Simulation summary

compound, symmetry, system, method, remark, result
TiSi2 (titanium silicide), #70, "point defect Nb(Si), with a the shortest axis and c the longest", r2SCAN, -, relaxation volume (192-site supercell) 8.7 Å³; distance from the defect atom to the nearest Ti atom 2.61 Å; displacement of the Nb defect atom from the center of its site 0.19 Å; Bader charge of the Nb defect atom 0.44 e
C solute atom in the Σ9 (221)/[1-10] symmetric tilt GB of face-centred cubic Ir, -, one solute atom per 0.89 nm², r2SCAN, not checked against measurements, free-surface segregation energy from an interstitial site in bulk Ir (negative if bound) (solute at its most stable site on either fracture surface) -2.34 eV
gas-phase reaction [Ga(NEt2)]2 → 2 Ga(NEt2), -, -, PBE0-D3(BJ), not checked against measurements, dissociation enthalpy at 298 K 76.7 kJ/mol; reaction entropy at 298 K and 1 bar 178 J/(mol K)
bilayer of WSSe (S-W-Se from the bottom) on MoSSe (S-Mo-Se from the bottom) midway between AbA BcB and AbA CaC stacking, -, "sites lettered from the bottom, anions in capitals, strained to a common lattice", HSE06-D3(BJ) on r²SCAN+rVV10 geometries, not checked against measurements, electrostatic potential step (vacuum above minus below) 1497.5 mV
gaseous RuH(CO)⁺, -, "triplet, cation of: carbonylhydridoruthenium", ωB97X-D3(BJ), -, harmonic wavenumber (mode 1 of 6 in ascending order) 366 cm-1; harmonic wavenumber (mode 2 of 6 in ascending order) 379 cm-1; harmonic wavenumber (mode 3 of 6 in ascending order) 460 cm-1; harmonic wavenumber (mode 4 of 6 in ascending order) 680 cm-1; harmonic wavenumber (mode 5 of 6 in ascending order) 2206 cm-1; harmonic wavenumber (mode 6 of 6 in ascending order) 2266 cm-1
elementary step Mo(PF2)(PF3)* + * → Mo(PF2)* + PF3* on Mo(110), -, -, harmonic transition-state theory on r²SCAN+rVV10//rev-vdW-DF2, the same calculation in rev-vdW-DF2 missed its lab check on barriers; no saddle was found on the path, "log10 of the forward rate constant in s⁻¹ (200 °C) 7.7; log10 of the forward rate constant in s⁻¹ (300 °C) 8.8; log10 of the forward rate constant in s⁻¹ (400 °C) 9.6; log10 of the backward rate constant in s⁻¹ (300 °C, per site at unit coverages) 12.9"
wurtzite ZnO doped with 50% Mg on the cation sites, -, "(0001) film at +3% biaxial strain, one quasi-random Zn24Mg24O48 cell", LDA, not checked against measurements, static permittivity perpendicular to c (at fixed strain) 7.19; static permittivity along c (at fixed strain) 9.81
gaseous Ti(NEtMe)2, -, name: bis(ethylmethylamido)titanium, ωB97M-V//ωB97X-D3(BJ), spin-contaminated, Ti 4s share of the extra electron's orbital in the relaxed anion 52 %; Ti 3d share of the extra electron's orbital in the relaxed anion 23 %; share of the extra electron's orbital in the relaxed anion that lies outside the free atoms' occupied shells 20 %; root-mean-square radius of the extra electron's orbital in the relaxed anion 2.8 Å